First-principles data

Calculations on an In atom (with a share of the trapped electrons; neighbours O at 2.16, 2.19, 2.35 and 2.44 Å; nearest metal In at 2.97 Å; 4.5 Å from the defect) at interstitial H (charge -1; as a hydroxyl; nearest metals Zn at 2.5 Å, In at 2.7 Å, Zn at 2.7 Å, Ga at 3.0 Å and Zn at 3.2 Å) in low-density amorphous InGaZnO4 (5.24 g/cm³) with r2SCAN meta-GGA (remark: a learned potential made the glass; metals trap two of the electrons, and in HSE06 such forms are almost never as stable as charge +1; includes a lasting rearrangement of the glass) yield a gain of s electrons in the atom's sphere (relative to the same atom without the defect) of 0.17.